DFT results

Se37.7Ge25As24Te13.3 glass | HSE06 (remark: a learned potential made the glass) | calculated band gap excluding tail states: 1.80 eV